Formula, Space group, Method, Calculated energy gap [eV]
Ge1 S2 Se4 Sn2, "C2/m, #12", HISS, 1.34